HSE06 hybrid DFT gives cubic HfGa7 (Fm-3m) a compression modulus of 78 GPa.
r2SCAN meta-GGA predicts that monoclinic Zn3BiClI2 (Pm) has an average volume per atom of 33.0 Å³ per atom.
PET-MAD-S 1.6 (machine-learned potential) predicts that tetragonal Cd2PtAg (P4/mmm) has an average volume per atom of 18.0 Å³ per atom.
HSE06 hybrid DFT gives cubic ScTiMo4 (F-43m) a ΔEf of 0.04 eV atom⁻¹.
r2SCAN meta-GGA gives tetragonal CdAs2 (I4_122) (-2.25% [110] uniaxial strain) a lowest q = 0 optical phonon frequency ν_opt (minus sign if imaginary) of 51.01 1/cm.
HSE06 hybrid DFT gives ZnTiF6 (Fm-3m) (+3% biaxial strain in the (001) plane, other dimensions held) a calculated energy band gap of 6.69 eV.
DFT (PBEsol) gives Co2Ga2Ge (P-3m1) (remark: without LO-TO splitting) a highest phonon wavenumber at q = 0 (without LO–TO splitting) of 283 1/cm.
r2SCAN meta-GGA predicts that monoclinic AgInSSe (Cc) has a directional harmonic mean hole mass ⟨1/mh*⟩⁻¹ of 0.260 m₀.
DFT (PBEsol) predicts that trigonal PdAuAgSn2 (P3m1) has a DOS near EF (about ±0.2 eV) of 0.316 states/eV per atom, a Drude ħω_p (rms average over x, y and z) of 5.742 eV, an intraband plasma frequency ωp (E ∥ ab) of 6.272 eV, an intraband plasma energy for polarisation parallel to the c axis of 4.498 eV, a direction-averaged resistivity scaling figure of merit (ρ0λ) of 13.97 10⁻¹⁶ Ω m² and a bulk resistivity × MFP, basal plane of 12.06 10⁻¹⁶ Ω m².
HSE06 hybrid DFT gives BaSrIn2 (P4/mmm) (remark: doubtful: it includes the strain energy of another functional's geometry) a ΔEf of -0.47 eV atom⁻¹.
HSE06 hybrid DFT predicts that rhombohedral BaSrAsI (R3m) ((11-20) plane strained biaxially by +0.8%) has an a-axis lattice constant of 4.748 angstrom, a lattice constant c of 24.52 angstrom, a density of 4.469 g/cc, an average nearest-neighbor distance of 3.269 angstrom, a shortest bond length from I to its first coordination sphere of 3.596 angstrom and a maximum distance from I to its first-shell neighbors of 3.762 angstrom.
DFT (PBEsol) predicts that triclinic InCdBiBr5Cl (P1) has a one-third of the trace of the high-frequency dielectric tensor of 4.827 and an isotropically averaged refractive index n(λ → ∞) of 2.197.